Compound & Space group & System & Functional & Remark & Result \\
\hline
YCu intermetallic & - & (110)-oriented film, ≈7 Å thick, Y → Gd substitution at the outermost Y sites & GGA-PBE & - & average nearest-neighbor distance ⟨dNN⟩ 2.933 Å; vertical distance between the top and bottom atoms 5.011 Å; nearest-neighbor distance between a substituted site and the rest of the film 3.021 Å \\
CrS2 (chromium sulfide) & #122 & (110) surface, 5.4 Å slab & GGA-PBE & - & average nearest-neighbor distance ⟨dNN⟩ 2.303 Å; extent of the slab's atomic coordinates along the surface normal 2.928 Å; minimum distance between any two atoms 2.184 Å \\
Sb4SeS5 & - & sheet & GGA-PBEsol & - & average nearest-neighbor distance ⟨dNN⟩ 2.508 Å; vertical distance between the top and bottom atoms 6.561 Å; a-axis lattice constant 3.796 Å; cell parameter along the b axis 13.90 Å; mean nearest-neighbor distance dNN(S) 2.499 Å; mean nearest-neighbor distance dNN(Se) 2.621 Å \\
SiC & #8 & (010) surface, 7.0 Å slab & GGA-PBE & - & average nearest-neighbor distance ⟨dNN⟩ 1.709 Å; extent of the slab's atomic coordinates along the surface normal 5.964 Å; minimum distance between any two atoms 1.417 Å \\
PdCrSb2 & P-3m1 & (10-10) surface, 7.1 Å film & GGA-PBEsol & - & average nearest-neighbor distance ⟨dNN⟩ 2.673 Å; extent of the slab's atomic coordinates along the surface normal 5.688 Å; minimum distance between any two atoms 2.647 Å \\
Rb2SbBr6 & Fm-3m & (111) surface, 6.1 Å film & GGA-PBEsol & - & average nearest-neighbor distance ⟨dNN⟩ 2.867 Å; extent of the slab's atomic coordinates along the surface normal 3.058 Å; minimum distance between any two atoms 2.689 Å \\
V3B2 (vanadium boride) & #127 & (100) surface, 5.7 Å slab & GGA-PBE & - & average nearest-neighbor distance ⟨dNN⟩ 2.025 Å; extent of the slab's atomic coordinates along the surface normal 4.594 Å; minimum distance between any two atoms 1.730 Å \\
HfSnS2Se2 & #6 & 2D slab, 2 layers thick & PBE+D3(BJ) & - & average nearest-neighbor distance ⟨dNN⟩ 2.579 Å; vertical distance between the top and bottom atoms 9.149 Å; mean interlayer distance 6.041 Å \\
Ga2Al3As5 & R3m & (11-20) surface, 6.1 Å film & GGA-PBE & - & average nearest-neighbor distance ⟨dNN⟩ 2.470 Å; extent of the slab's atomic coordinates along the surface normal 4.558 Å; minimum distance between any two atoms 2.447 Å \\
Zr2NbCN2 & #44 & (010) surface, 4.5 Å slab & r²SCAN & - & average nearest-neighbor distance ⟨dNN⟩ 2.178 Å; extent of the slab's atomic coordinates along the surface normal 2.359 Å; minimum distance between any two atoms 2.100 Å \\
YB4 (yttrium boride) & #127 & (100) surface, 10.6 Å slab & GGA-PBE & - & average nearest-neighbor distance ⟨dNN⟩ 1.875 Å; extent of the slab's atomic coordinates along the surface normal 9.620 Å; minimum distance between any two atoms 1.626 Å \\
ordered WS1.5Se0.5 & #8 & 2D slab, 3 layers thick & PBE+D3(BJ) & - & average nearest-neighbor distance ⟨dNN⟩ 2.427 Å; vertical distance between the top and bottom atoms 15.61 Å; mean interlayer distance 6.151 Å \\
ZrCoBi & F-43m & (110) surface, 10.9 Å film & GGA-PBEsol & - & average nearest-neighbor distance ⟨dNN⟩ 2.564 Å; extent of the slab's atomic coordinates along the surface normal 9.174 Å; minimum distance between any two atoms 2.403 Å \\
α-AgF2 & #61 & 2D slab, thickness 1 layer & PBE+D3(BJ) & - & average nearest-neighbor distance ⟨dNN⟩ 2.105 Å; vertical distance between the top and bottom atoms 1.835 Å; a-axis lattice constant 3.950 Å; cell parameter along the b axis 5.996 Å \\
ordered Sn0.5Si0.5O2 & #82 & (100) surface, 13.1 Å slab & GGA-PBEsol & - & average nearest-neighbor distance ⟨dNN⟩ 1.697 Å; extent of the slab's atomic coordinates along the surface normal 11.52 Å; minimum distance between any two atoms 1.619 Å \\
BiSbSeTe2 & R3m & sheet, 3 layers & PBE+D3(BJ) & - & average nearest-neighbor distance ⟨dNN⟩ 3.010 Å; vertical distance between the top and bottom atoms 26.87 Å; mean interlayer distance 9.865 Å \\
RuFe2Ni intermetallic & #123 & (110) surface, 4.2 Å slab & GGA-PBE & - & average nearest-neighbor distance ⟨dNN⟩ 2.446 Å; extent of the slab's atomic coordinates along the surface normal 2.310 Å; minimum distance between any two atoms 2.430 Å \\
NiAs-type CrSb & - & (11-20) surface, 4.0 Å slab & GGA-PBE & - & average nearest-neighbor distance ⟨dNN⟩ 2.703 Å; extent of the slab's atomic coordinates along the surface normal 2.926 Å; minimum distance between any two atoms 2.703 Å \\
Ti2Sn2S7Se & #8 & 2D slab, 2 layers thick & PBE+D3(BJ) & - & average nearest-neighbor distance ⟨dNN⟩ 2.472 Å; vertical distance between the top and bottom atoms 8.787 Å; mean interlayer distance 5.744 Å \\
NbSSe & #186 & 2D slab, 3 layers thick & PBE+D3(BJ) & - & average nearest-neighbor distance ⟨dNN⟩ 2.510 Å; vertical distance between the top and bottom atoms 15.58 Å; mean interlayer distance 6.167 Å \\
L12 TaCo3 & - & (111) surface, 6.3 Å slab & GGA-PBE & - & average nearest-neighbor distance ⟨dNN⟩ 2.525 Å; extent of the slab's atomic coordinates along the surface normal 4.100 Å; minimum distance between any two atoms 2.524 Å \\
WMoC2 & P-3m1 & (10-10) surface, 10.1 Å film & GGA-PBE & - & average nearest-neighbor distance ⟨dNN⟩ 2.155 Å; extent of the slab's atomic coordinates along the surface normal 8.763 Å; minimum distance between any two atoms 2.099 Å \\
VCoAg & Imm2 & (100) surface, 7.4 Å film & GGA-PBE & doubtful & average nearest-neighbor distance ⟨dNN⟩ 2.389 Å; extent of the slab's atomic coordinates along the surface normal 6.627 Å; minimum distance between any two atoms 2.179 Å \\
CoSO & #156 & 2D slab, thickness 1 layer & rev-vdW-DF2 & - & average nearest-neighbor distance ⟨dNN⟩ 2.014 Å; vertical distance between the top and bottom atoms 2.344 Å; a-axis lattice constant 2.929 Å \\
wurtzite CdSe & #186 & (10-10) surface, 7.5 Å slab & GGA-PBEsol & - & average nearest-neighbor distance ⟨dNN⟩ 2.572 Å; extent of the slab's atomic coordinates along the surface normal 5.546 Å; minimum distance between any two atoms 2.532 Å \\
TiWO5 & Pmn21 & (100) surface, 9.4 Å film & GGA-PBEsol & - & average nearest-neighbor distance ⟨dNN⟩ 1.785 Å; extent of the slab's atomic coordinates along the surface normal 8.422 Å; minimum distance between any two atoms 1.689 Å \\
TiIrSi2 (titanium iridium silicide) & #11 & (100) surface, 9.2 Å slab & GGA-PBEsol & - & average nearest-neighbor distance ⟨dNN⟩ 2.426 Å; extent of the slab's atomic coordinates along the surface normal 7.264 Å; minimum distance between any two atoms 2.350 Å \\
LuReNiAl intermetallic & #216 & (110) surface, 4.4 Å slab & GGA-PBEsol & - & average nearest-neighbor distance ⟨dNN⟩ 2.534 Å; extent of the slab's atomic coordinates along the surface normal 3.369 Å; minimum distance between any two atoms 2.489 Å \\
RbMnBr3 (rubidium manganese bromide) & #194 & (10-10) surface, 6.6 Å slab & GGA-PBE & - & average nearest-neighbor distance ⟨dNN⟩ 2.851 Å; extent of the slab's atomic coordinates along the surface normal 4.200 Å; minimum distance between any two atoms 2.664 Å \\
GeSb2S2Te2 & #160 & 2D slab, thickness 1 layer & rVV10 & - & average nearest-neighbor distance ⟨dNN⟩ 2.835 Å; vertical distance between the top and bottom atoms 10.72 Å; a-axis lattice constant 4.105 Å \\
WTiSi2 (tungsten titanium silicide) & #44 & (100) surface, 9.3 Å slab & GGA-PBEsol & - & average nearest-neighbor distance ⟨dNN⟩ 2.512 Å; extent of the slab's atomic coordinates along the surface normal 7.577 Å; minimum distance between any two atoms 2.449 Å \\
TaNiAl2 intermetallic & #119 & (100) surface, 7.6 Å slab & GGA-PBE & - & average nearest-neighbor distance ⟨dNN⟩ 2.536 Å; extent of the slab's atomic coordinates along the surface normal 6.153 Å; minimum distance between any two atoms 2.439 Å \\